We ran HSE06 on Sn substituting for Hf adjacent to a vacancy on the O sublattice in monoclinic hafnium dioxide (space group P2_1/c) (O site in a shell of 3 Hf, mean radius 2.08 Å, charge states +2 and +1 with net moments of 0 μB and 1 μB respectively, the +1 state being metastable) (remark: one charge is never the lowest (negative U); such values missed their lab check) and found that its 0 K emission peak width (FWHM) for capture of a CBM electron by the +2 charge state is 0.49 eV.

We ran DD-r2SCAN on a Fe interstitial defect in 4H-carborundum (spin magnetic moments of 3 and 2 μB in charge states +1 and 0, respectively, metastable in charge state 0) (remark: such values missed their lab check) and found that its 0 K emission peak width (FWHM) for capture of a CBM electron by the +1 charge state is 0.33 eV and its PL FWHM (0 K, hole capture, initial charge 0) is 0.41 eV.

We ran DD-r2SCAN on Y on Si's site in β-Si3N4 (space group P63/m) (net spin 1 μB at charge 0 and 0 μB at charge -1) (remark: such values missed their lab check) and found that its 0 K emission peak width (FWHM) for capture of a CBM electron by the 0 charge state is 0.66 eV.

We ran HISS on a monovacancy in diamond cubic elemental silicon (total magnetic moment 0 μB for q = +2 and 1 μB for q = +1) (remark: may be wrong, to judge by measurements; such values missed their lab check) and found that its 0 K emission peak width (FWHM) for capture of a CBM electron by the +2 charge state is 0.11 eV.